Q: What does r²SCAN-D4//ωB97X-D3(BJ) give for the gas-phase dissociative ionization e⁻ + NBr3 → NBr2 + Br⁺ + 2 e⁻ (remark: not checked against measurements)?
A: The thermochemical threshold E_th(0 K) is 12.84 eV.

Task: estimate the PBE0-D3(BJ)//ωB97X-D3(BJ) result for the gas-phase dissociative ionization e⁻ + CF3CH2CH3 → CH3CHCF3⁺ + H + 2 e⁻ (parent molecule: 1,1,1-trifluoropropane).
Answer: thermochemical threshold E_th(0 K) 13.00 eV

Task: estimate the HSE06 result for Au_Pd point defect in a free-standing Cairo-pentagonal PdS₂ monolayer.
Answer: charge state with the lowest formation energy at midgap E_F 0.00 e, stable charge state, max. 1 e and minimum stable defect charge q_min 0.00 e

Task: estimate the RPBE//r²SCAN+rVV10 result for the reaction 1/2 Cl2(g) → Cl(surface) on Ru(0001), with a quarter layer of O in hcp hollows (2×2), after adsorbing 7.9 Cl per nm² (1.01 nm² cell) (remark: r2SCAN+rVV10 missed its lab check).
Answer: cumulative average reaction energy up to this coverage, starting from zero -1.25 eV and average ΔE of reaction over the coverage range from 4.0 per nm² to the present coverage -0.95 eV

Task: estimate the harmonic transition-state theory on RPBE//rev-vdW-DF2 result for cleavage of nitrogen from surface-bound CHC(CH)N, with CHCCH and N both staying adsorbed, on CoSi₂(111) terminated by silicon (remark: the surface itself rearranges; a much lower path may exist).
Answer: 200 °C forward rate constant, log10(k/s⁻¹) -5.3, 300 °C forward rate constant, log10(k/s⁻¹) -1.9, 400 °C forward rate constant, log10(k/s⁻¹) 0.4 and log10 of the site-normalized backward rate constant in s⁻¹ at unit coverages, 300 °C 7.1

Q: What does r²SCAN+rVV10 give for (tert-butyl)(dimethylamino)dimethylsilane adsorbed on amorphous Si₃N₄ with 4.3×10¹⁴ cm⁻² NH₂ and 4.3×10¹⁴ cm⁻² NH (supercell area of 1.16 nm²) (remark: one patch of a glass that a learned potential made; the slab has a lower form)?
A: The shortest distance from the molecule's N to the surface's H is 2.18 Å and the net QTAIM (Bader) charge of the adsorbed species is 0.01 e.

Task: estimate the HSE06 result for a complex of Mg incorporated on the Si sublattice and N incorporated on the O sublattice in alpha-quartz SiO₂ (P3₂21) (charge 0, spin 1/2, about C1 symmetry, nucleus: O with 1 Si at 1.56 Å and 1 Mg at 1.85 Å, 2.85 Å from the atom with the most spin).
Answer: integrated p spin density inside the atomic PAW sphere 0.013 electrons

Q: What does transition-state theory on r²SCAN+rVV10 give for the reaction Si-O + H2O → Si-OH + H-O of one molecule with one Si-O bond in OSG network (SiCOH) of composition Si₂₇C₁₈O₄₅H₅₄ with 1.5 silicon atoms per CH3 group (at one 1.64 Å bond selected for a low product energy, attacked Si coordinated by 3 O and 1 C, leaving O by 2 Si, Si–O–Si angle 140°) (remark: not checked against measurements; the glass is a bond-switching model; no tunnelling or back reaction)?
A: The base-10 logarithm of the ZPE-inclusive rate prefactor in s⁻¹ at 900 °C is 11.7.